GeSiN2O [Cm] | PBEsol | formation energy: -1.2 eV per atom
MoWCSi [P31m] | SevenNet-0 (machine-learned potential) | formation energy: -0.2 eV per atom
Fe-Ni-Zn-Al compound FeNi3ZnAl3 [P4mm, no. 99] | SevenNet-0 (machine-learned potential) | formation energy: -0.5 eV per atom
phenacite-type germanium nitride | LDA (remark: doubtful: it includes the strain energy of another functional's geometry) | formation energy: -0.4 eV per atom [experimental value: Ge3N4 (phase not stated): formation enthalpy -63 kJ/mol, or -0.0933 eV/atom]